Compound; System; Functional; Remark; Result
perovskite BaZrO3 with 1 Bi and 1 K for Ba per 8 formula units; lowest arrangement found, stress-free, space group Pm, pseudocubic axes a ≤ b ≤ c; DFT (LDA); "not checked against measurements; includes local shifts around the defects"; "average Zr polar off-centering along a 0.000 Å; mean Zr polar displacement ⟨u_b⟩ 0.042 Å; mean polar off-centring of zirconium along the c axis 0.063 Å"
SrZrO3 perovskite with 2 Nd on Sr sites and 1 strontium vacancy per 8 f.u.; lowest arrangement found, stress-free, space group Pm, pseudocubic axes a ≤ b ≤ c; DFT (LDA); "not checked against measurements; includes local shifts around the defects"; "average Zr polar off-centering along a 0.031 Å; mean Zr polar displacement ⟨u_b⟩ 0.000 Å; mean polar off-centring of zirconium along the c axis 0.034 Å; point-charge polarization with formal ionic charges 10.7 μC/cm2"